Calculated properties

With r2SCAN+rVV10, we obtain for a Ge-for-Te substitution in α-Bi2Te3 (occupying the 6c position, with site-to-neighbor distances to 3 Bi and 2 Te averaging 3.36 Å) a r_min(Ge–Te), charge state q = +4 of 2.70 Å and a Ge dopant offset from the lattice site at q = +4 of 2.10 Å.